Calculated properties

r2SCAN run on TiMoP2 [#44] finished: ⟨q_Bader⟩(Ti) = 1.46 e, ⟨q_Bader⟩(Mo) = 0.72 e, ⟨q_Bader⟩(P) = -1.09 e
r2SCAN+rVV10 run on C34H28O2 [P-1] finished: electron mass 21° off the [101] direction = 3.3 m0, electron mass 9° off the [1−1−1] direction = 18 m0, electron mass 12° off the [110] direction = 28 m0
r2SCAN+rVV10 run on C18H10Br2Cl4N2 [#14] finished: number of electrons in occupied 2p states per C atom = 2.7, C 2p-band center vs. VBM (occupied states) = -5.62 eV, number of electrons in occupied 1s states per H atom = 0.6, H 1s-band center vs. VBM (occupied states) = -6.68 eV, number of electrons in occupied 2p states per N atom = 3.7, N 2p-band center vs. VBM (occupied states) = -6.20 eV
r2SCAN+rVV10 run on Ba3RhBi [Pm-3m] finished: N(EF) including spin-orbit coupling = 0.21 per eV per atom
r2SCAN run on Cr3Se2S2 [C2/m] finished: single-crystal elastic constant C44 = 33.6 GPa, single-crystal elastic constant C55 = 29.7 GPa, single-crystal elastic constant C66 = 38.8 GPa, single-crystal elastic constant C15 = -3.9 GPa, single-crystal elastic constant C25 = -5.0 GPa, single-crystal elastic constant C35 = -9.3 GPa
r2SCAN run on LiBa4CuO4(CO3)2 [#121] finished: mean Li Bader volume = 3.3 Å³, mean Ba Bader volume = 22.9 Å³, mean Cu Bader volume = 11.5 Å³, mean C Bader volume = 2.9 Å³, mean O Bader volume = 14.1 Å³
r2SCAN run on ScZr2In [#139] finished: abs(CQ) for Zr = 5.68 MHz, highest zero-field quadrupole resonance frequency of the Zr nuclei = 1.70 MHz, zz component of the In electric-field-gradient tensor in its principal axis system = 1.84 ×10²¹ V/m², EFG asymmetry parameter η at the In site = 0.00, abs(CQ) for In = 34.4 MHz, highest zero-field quadrupole resonance frequency of the In nuclei = 5.73 MHz
r2SCAN+U run on CsMnPuF6 [P312] finished: n-type DOS effective mass = 24 m0, 300 K effective density of conduction-band states NC = 2.9e+21 per cm³, CB1–CB2 separation within the CBM spin channel = 0.12 eV, energy of the opposite-spin conduction band minimum above the CBM = 0.70 eV, effective hole mass for density of states calculations = 29 m0, effective density of states in the valence band at 300 K = 3.9e+21 per cm³
r2SCAN run on CsSmMo2O8 [#164] finished: me* = 1.50 m0
r2SCAN run on Y6GaSi2 [Immm] finished: V/N = 26 Å³/atom
r2SCAN+rVV10 run on KAcCdSe3 [P21/m] finished: shortest Cd–Se bond length = 2.59 Å, shortest Ac–Se bond length = 3.07 Å, shortest K–Se bond length = 3.34 Å
r2SCAN+rVV10 run on PON3H6 [P21/c] finished: shortest N–H bond length = 1.02 Å, shortest P–O bond length = 1.50 Å
r2SCAN+U run on Zn2MnO3 [#9] finished: shortest Zn–O bond length = 1.97 Å, shortest Mn–O bond length = 2.04 Å
r2SCAN+U run on Sr3Co2TaO9 [C2] finished: ⟨q_Bader⟩(Sr) = 1.64 e, ⟨q_Bader⟩(Co) = 1.75 e, ⟨q_Bader⟩(Ta) = 2.95 e, ⟨q_Bader⟩(O) = -1.26 e
r2SCAN run on YNi2Zn2 [#139] (remark: metallic, and in good metals electrons carry most of the heat) finished: B/G = 3.59, vl = 4.67 km s⁻¹, transverse elastic wave velocity vt = 2.11 km s⁻¹, average sound speed v_avg = 2.37 km s⁻¹, Debye temperature (ΘD) = 282 K, minimum lattice thermal conductivity = 0.79 W/m·K
r2SCAN run on α-K2CO3 finished: VB1–VB2 splitting = 0.00 eV